First-principles data

| Crystal | Space group | Theory | Result |
|---|---|---|---|
| Cu$_2$AgZn$_2$Ga$_2$ | C2/m, #12 | r²SCAN | plasma frequency 7.72 eV; rms Fermi velocity 11.4 ×10⁵ m/s; resistivity times mean free path 9.77 ×10⁻¹⁶ Ω m²; lowest plasma frequency 5.79 eV; highest plasma frequency 8.73 eV; resistivity times mean free path along best axis 7.95 ×10⁻¹⁶ Ω m² |
| Y$_6$Fe$_2$Bi | Immm, #71 | r²SCAN | calculated band gap 0.00 eV |
| Rb8O3F2 | C2/m | r²SCAN+rVV10 | electron density of states mass 0.44 m_e; effective density of conduction states at 300 K 7.2e+18 per cm³; distance to the next conduction band 1.87 eV; hole mass 34 m_e; hole density of states mass 22 m_e; effective density of valence states at 300 K 2.6e+21 per cm³ |
| Ba$_4$Bi$_3$F$_{17}$ | P1, #1 | r²SCAN | hole mass (at 7° from a) 5.1 m_e; hole mass (at 6° from [01−1]) 7.2 m_e; hole mass (at 12° from [1−1−1]) 21 m_e |
| La$_8$Ga$_2$Sb | C2/m, #12 | r²SCAN | interband ε2 (0.5 eV) 80; interband ε2 (0.75 eV) 59; interband ε2 (1 eV) 46; interband ε2 (1.25 eV) 39; interband ε2 (1.5 eV) 34; interband ε2 (2 eV) 23 |
| K2IBr | R-3m | HSE | calculated least direct gap 4.92 eV; calculated band gap with spin-orbit coupling 4.59 eV; calculated least direct gap with spin-orbit coupling 4.59 eV |
| CaRhF$_6$ | R$\bar{3}$, #148 | r²SCAN shifted to the HSE06 gap | refractive index at long wavelengths 1.64; electronic permittivity 2.68; refractive index at 589 nm 1.75; birefringence at long wavelengths 0.031; birefringence at 589 nm 0.088; onset of direct absorption at 1 per μm 2.36 eV |
| PtRuMg₄Ge₂ | P6̄m2 | r²SCAN | states at the Fermi level per eV per atom of its element (Ru 4d) 0.57; states at the Fermi level per eV per atom of its element (Pt 5d) 0.11; states at the Fermi level per eV per atom of its element (Ge 4s) 0.037; states at the Fermi level per eV per atom of its element (Ge 4p) 0.28 |